{"formula": "polar orthorhombic (Pca21) Hf0.5Zr0.5O2 with La on 6.25% of the cation sites and compensating vacancies on 1.56% of the O sites", "case": "(001) film at -1% biaxial strain, one quasi-random Hf15Zr15La2O63 cell, uniform polarization reversal through the tetragonal structure", "xc": "r2SCAN+rVV10", "remark": "the tetragonal structure is distorted", "volume per cation site (at the transition state) [Å³]": 33.80, "calculated band gap (at the transition state) [eV]": 4.4}
{"formula": "antipolar orthorhombic (Pbca) Hf₀.₅Zr₀.₅O₂ doped with 6.25 cat.% Si", "case": "epitaxially strained to the (001) plane of the polar phase at +1% biaxial strain, in its own lowest-energy orientation, single Hf₁₅Zr₁₅Si₂O₆₄ SQS", "xc": "r2SCAN+rVV10", "volume per cation site [Å³]": 33.51, "mean in-plane stress (positive if tensile) [GPa]": 5.3}
{"formula": "polar o-HfO₂ co-doped on the cation sublattice with La (3.12%) and Ta (3.12%)", "case": "cell and ions relaxed to zero stress, single Hf₃₀LaTaO₆₄ SQS cell", "xc": "r2SCAN+rVV10", "volume per cation site [Å³]": 33.43, "mean polar displacement of the anions from their fluorite sites [Å]": 0.285}
{"formula": "vacancy-compensated Al-doped Pca2₁ ZrO₂, Al on 6.25% of cation sites and vacancies on 1.56% of O sites", "case": "(001)-oriented film at -3% biaxial strain, single Zr₃₀Al₂O₆₃ special quasirandom structure", "xc": "r2SCAN+rVV10", "volume per cation site [Å³]": 32.22, "mean polar displacement of the anions from their fluorite sites [Å]": 0.253, "mean in-plane stress (positive if tensile) [GPa]": -13.9}
{"formula": "charge-compensated W-doped polar orthorhombic HfO₂ (Pca2_1) with W on 6.25% and vacancies on 3.12% of the cation sites", "case": "stress-free cell, one SQS of composition Hf₂₉W₂O₆₄, uniform +P to -P reversal, polar ↔ spacer layers", "xc": "r2SCAN+rVV10", "volume per cation site (at the transition state) [Å³]": 35.02, "calculated band gap (at the transition state) [eV]": 3.1}
{"formula": "La,F-codoped polar orthorhombic HfO₂ (Pca2₁) with La on 3.12% of cation sites and F on 1.56% of anion sites", "case": "cell and ions relaxed to zero stress, single Hf₃₁LaO₆₃F SQS cell", "xc": "r2SCAN+rVV10", "volume per cation site [Å³]": 33.51, "mean polar displacement of the anions from their fluorite sites [Å]": 0.287}
{"formula": "Sc-doped m-HfO₂ (P21/c), 6.25 cat% Sc, with 1.56% compensating O vacancies", "case": "epitaxially strained to the (001) plane of the polar phase at +3% biaxial strain, in its own lowest-energy orientation, single Hf₃₀Sc₂O₆₃ SQS", "xc": "r2SCAN+rVV10", "volume per cation site [Å³]": 34.81, "mean in-plane stress (positive if tensile) [GPa]": 4.1}
{"formula": "Mg-doped m-ZrO₂ (P21/c), 6.25 cat% Mg, with 3.12% compensating O vacancies", "case": "epitaxially strained to the (001) plane of the polar phase at +2% biaxial strain, in its own lowest-energy orientation, single Zr₃₀Mg₂O₆₂ SQS", "xc": "r2SCAN+rVV10", "volume per cation site [Å³]": 35.03, "mean in-plane stress (positive if tensile) [GPa]": 0.6}
{"formula": "wurtzite GaN containing 16.7 at.% yttrium relative to total cations", "case": "-2% biaxially strained (0001) film, disorder represented by a single Ga₄₀Y₈N₄₈ SQS, concerted polarization flip through the flat-layered hexagonal structure", "xc": "r2SCAN+rVV10", "volume per cation site (at the transition state) [Å³]": 25.18, "c/a ratio (at the transition state)": 1.743, "calculated band gap (at the transition state) [eV]": 2.0}
{"formula": "polar orthorhombic (Pca21) HfO₂ with Te on 6.25% of the cation sites", "case": "zero stress, one Hf₃₀Te₂O₆₄ SQS supercell, best unconstrained minimum-energy path found for switching 32 f.u.", "xc": "r2SCAN+rVV10", "volume per cation site (at the transition state) [Å³]": 33.31, "calculated band gap (at the transition state) [eV]": 3.9}
{"formula": "vacancy-compensated Ni-doped Pca2₁ HfO₂, Ni on 3.12% of cation sites and vacancies on 1.56% of O sites", "case": "cell and ions relaxed to zero stress, single Hf₃₁NiO₆₃ SQS cell", "xc": "r2SCAN+rVV10", "volume per cation site [Å³]": 33.12, "mean polar displacement of the anions from their fluorite sites [Å]": 0.270, "net spin moment of the cell (from a start with parallel spins) [μB]": 2}
{"formula": "V-doped t-HfO₂ (P42/nmc) with 12.5% of cation sites substituted and 3.12% of cation sites vacant for charge compensation", "case": "cell and ions relaxed to zero stress, single Hf₂₇V₄O₆₄ SQS cell", "xc": "r2SCAN+rVV10", "remark": "the tetragonal cell is distorted, and is tetragonal only on average", "volume per cation site [Å³]": 33.09}